Computed values

formula  symmetry  case  theory  remark  ²⁹Si HFC A_xx (principal value of smallest magnitude) [MHz]  intermediate-magnitude principal value of the ²⁹Si hyperfine tensor [MHz]  largest-magnitude principal component of A(²⁹Si) [MHz]
beta-Si3N4  P63/m  Ag on Si's site, charge -1, spin 1, about Cs symmetry, nucleus: Si with 4 N at 1.64 to 1.75 Å, 3.0 Å from the atom with the most spin, mean of 2 alike  HSE  the isotropic part lacks core polarization  2.97  3.84  4.17
Si-I  -  cobalt interstitial, charge 0, spin 1/2, about D3d symmetry, nucleus: Si with 4 Si at 2.35 to 2.36 Å, 3.55 Å from the atom with the most spin, mean of 6 alike  HSE  not HSE06's ground state; the isotropic part lacks core polarization  -1.07  -1.15  -2.95
4H-SiC  P63mc  Be on Si's site, 4H polytype, charge 0, spin 1, on the hexagonal site of Si, about Cs symmetry, nucleus: Si with 4 C at 1.87 to 1.90 Å, 1.87 Å from the atom with the most spin, mean of 2 alike, the lower in isotropic coupling's size of 2 such  HSE  the isotropic part lacks core polarization  8.61  10.8  11.5
zinc-blende SiGe  F-43m  Co on Si's site, an ordered alloy, charge -2, spin 3/2, about Td symmetry, nucleus: Si with 4 Ge at 2.39 to 2.40 Å, 7.86 Å from the atom with the most spin, mean of 12 alike  HSE  the isotropic part lacks core polarization  -1.25  -1.29  -1.92